Computed values

## Y2Zn3Ge (Pmm2)
r²SCAN results
states at the Fermi level: 0.51 per eV per atom